Calculated properties

Formula & System & Functional & Bader charge of Mn [e] & Hirshfeld spin moment of Mn [Bohr magnetons] & net magnetic moment (spin) [Bohr magnetons] & Minimum Mn–Se separation [Å] \\
\hline
one Mn atom on free-standing monolayer InSe with one Se vacancy in the upper face & where it lands from below & r2SCAN+rVV10 & 0.79 & 5.23 & 5 & 2.62 \\